Cu2CoSiS4 [Pc]; DFT (PBEsol) (remark: not the ground state); formation energy -0.44 eV per atom
BaPtBiO6 [#149]; hybrid DFT (HSE06); formation energy -1.08 eV per atom
MgHfIrRh [#216]; BEEF-vdW; formation energy -0.86 eV per atom
TiSe [Pnma]; DFT (r2SCAN); formation energy -1.27 eV per atom [observed: TiSe (phase not stated): formation enthalpy -222 kJ/mol (298.15 K, provisional value, uncertainty 42 kJ/mol, phase homogeneity range uncertain, calorimetry)]
Zr4CN2O [P2/m]; revTPSS (remark: doubtful: it includes the strain energy of another functional's geometry); formation energy -1.89 eV per atom
SrCa2LaNi [#123]; hybrid DFT (HSE06); formation energy -0.09 eV per atom
Mg3Cd2ZnSe6 [#156]; PET-OMat-S+D3(BJ) (machine-learned potential); formation energy -0.89 eV per atom
SrHgF4 [P4/mmm]; SevenNet-0 (machine-learned potential); formation energy -2.64 eV per atom
Li2Ga2S3Se [#160]; BEEF-vdW; formation energy -0.53 eV per atom
Sn7Ge6PbSi2 [#6]; SevenNet-l3i5 (machine-learned potential); formation energy 0.09 eV per atom
Sc2InGaN4 [#10]; WC (remark: doubtful: it includes the strain energy of another functional's geometry); formation energy -1.21 eV per atom
RbAgS [#194]; DFT (PBEsol); formation energy -0.66 eV per atom
CaSrSb [I4/mmm]; hybrid DFT (HSE06); formation energy -0.89 eV per atom
ScNbGa [#129]; rev-vdW-DF2 (remark: doubtful: the cell isn't fully relaxed); formation energy -0.45 eV per atom
Ni2GaAl [#123]; MACE-MPA-0 (machine-learned potential); formation energy -0.52 eV per atom
La2AuNi2 [#71]; r2SCAN+rVV10; formation energy -0.46 eV per atom